Nb1 W1 (Pm-3m); PET-OMAD-S (machine-learned potential); total energy with respect to the P21/m structure 4.43 meV per atom
Al1 As2 Fe1 O6 (R3m); PET-OMat-S (machine-learned potential); lowest zone-centre optic mode frequency (negative when imaginary) 70.25 1/cm
Al4 Cu1 Pt1 (P4/mmm); TPSS; DOS within ~0.2 eV of EF 0.355 states/eV per atom
S1 Se1 Zr1 (P3m1), +2.4% uniaxial strain along [11-20], other dimensions held; GFN1-xTB (tight binding) (remark: doubtful: it relaxed to a cell whose proportions differ from the given one's by over 8%; without LO-TO splitting); highest-frequency Γ mode without LO–TO splitting 240 1/cm
Nb1 S4 Ti1 (P3m1); PBEsol; DOS within ~0.2 eV of EF 0.408 states/eV per atom
NiCl2, sheet; r2SCAN; conduction band minimum below the vacuum level 4.9 eV
Mg1 O4 Zn3 (I-42m), +1.5% biaxial strain in the (100) plane; PBE; energy difference ΔE with respect to the unstrained lattice 1.634 meV per atom; average in-plane stress (tensile positive) 1.428 GPa
Nb2CN (P4/mmm), +4.5% uniaxial strain along [100]; r2SCAN; DOS within ~0.2 eV of EF 0.445 states/eV per atom; average Fermi velocity 7.889 10⁵ m/s; energy difference ΔE with respect to the unstrained lattice 27.00 meV per atom; uniaxial stress (tension positive) 16.12 GPa
Na2 Nb1 O6 Ta1 (R3), +1.5% biaxial strain in the (0001) plane; r2SCAN (remark: doubtful); directionally averaged hole effective mass (harmonic mean) 2.836 m_e
Co2 Li1 Tl1 (P6_3/mmc); SevenNet-l3i5 (machine-learned potential); elastic stiffness c11 73.79 GPa; elastic stiffness c12 86.68 GPa; elastic stiffness c13 92.13 GPa; elastic stiffness c33 259.1 GPa; elastic stiffness c44 14.46 GPa
Ge1 O8 Si2 Zr1 (C2), -4.5% biaxial strain in the (100) plane; PBEsol; me* 0.64 m_e
cubic rubidium manganese fluoride, +2.4% biaxial strain in the (001) plane; r2SCAN; mean atomic volume 16 Å^3/atom